First-principles data

ZrSe2 (space group #225) was studied in rVV10, where its formation energy per atom equals -1.00 eV per atom.